{"formula": "Bi2Te3", "sg": "R-3m", "case": "-2.25% biaxial strain in the (0001) plane, other dimensions held", "xc": "PBE+D3(BJ)", "remark": "doubtful: the gap is so narrow that the bands may be inverted", "electron effective mass [m_e]": 0.08, "experiment": "unstrained Bi2Te3 (tetradymite, R-3m): electron mass 0.58 m_e (density-of-states)"}
{"formula": "trigonal ScAu2CrO4", "sg": "P-3m1", "xc": "DFT (PBE)", "electron effective mass [m_e]": 0.85}
{"formula": "orthorhombic Sn2ZrHfO6", "sg": "Pmm2", "case": "using the Ge2ZrHfO6 cell parameters", "xc": "LAK", "electron effective mass [m_e]": 0.33}
{"formula": "monoclinic YLuSi2O7", "sg": "C2/m", "xc": "DFT (PBEsol)", "electron effective mass [m_e]": 0.48}
{"formula": "monoclinic ScInN2", "sg": "C2/c", "xc": "DFT (PBE)", "electron effective mass [m_e]": 0.19}
{"formula": "ZnSn3O4", "sg": "P4mm", "case": "at 0.5 GPa", "xc": "rev-vdW-DF2", "remark": "doubtful", "electron effective mass [m_e]": 0.55}
{"formula": "orthorhombic K2CuAs", "sg": "Cmcm", "case": "4.5 GPa", "xc": "DFT (PBE)", "electron effective mass [m_e]": 0.36}
{"formula": "4H-silicon", "case": "ε_biax = +2% in the (11-20) plane", "xc": "DFT (PBEsol)", "remark": "doubtful: the gap is so narrow that the bands may be inverted", "electron effective mass [m_e]": 0.31, "experiment": "unstrained Si (phase not stated): electron mass 0.19 m_e (lowest value of the anisotropic mass)"}
{"formula": "cubic GeTiO3", "xc": "DFT (PBEsol)", "remark": "doubtful", "electron effective mass [m_e]": 0.27}
{"formula": "hexagonal CsLiSe2", "sg": "P6_3/mmc", "xc": "DFT (PBEsol)", "electron effective mass [m_e]": 0.52}
{"formula": "orthorhombic SnWO5", "sg": "Pmn2_1", "xc": "r2SCAN meta-GGA", "electron effective mass [m_e]": 0.72}
{"formula": "ZnGeO2", "sg": "P4/nmm", "xc": "DFT-LDA", "electron effective mass [m_e]": 0.48}